DFT results

Task: estimate the r2SCAN meta-GGA result for Au5Cd (space group P-62m, hexagonal).
Answer: density ρ 17.00 g/cm^3, mean nearest-neighbor separation 2.927 Å, a-axis lattice constant 5.075 Å, lattice constant c 4.804 Å and average Cd-site bond length (12 nearest neighbors) 2.936 Å

Q: What does HSE12s give for LuIn2Al (space group P4/mmm)?
A: The theoretical band gap is 0.00 eV.

Task: estimate the HISS result for MgAlGaSnAs4 (space group I-4, tetragonal) (at 1 GPa).
Answer: lowest optical phonon frequency at Γ (imaginary shown as negative) 81.22 cm^-1

Task: estimate the PET-OMat-S (machine-learned potential) result for Y2Fe4Si3Ge (space group Amm2) (-1.2% biaxial strain in the (001) plane).
Answer: energy relative to the unstrained structure 2.676 meV atom⁻¹ and average of the two in-plane principal stresses (tension taken as positive) -2.304 GPa

Q: What does GGA-PBEsol give for ScTlS2 (space group R-3m, rhombohedral)?
A: The incompressibility is 58 GPa.

Q: What does DFT-LDA give for 4H-zinc monosulfide (at 2.5 GPa)?
A: The theoretical minimum direct band gap is 2.320 eV.
When ZnS (4H, P63mc) at ambient pressure is measured, the band gap is 3.85 eV.

Q: What does mBEEF give for LaAu2AgZn2 (space group P-3m1, trigonal) (remark: doubtful: it includes the strain energy of another functional's geometry)?
A: The E_form is -0.56 eV atom⁻¹.

Task: estimate the rMS-RPBEl result for In3Al3NP5 (space group P3m1, trigonal) (+1.5% uniaxial strain along [1-100]).
Answer: energy relative to the unstrained structure 1.431 meV atom⁻¹ and uniaxial stress (tension positive) 1.575 GPa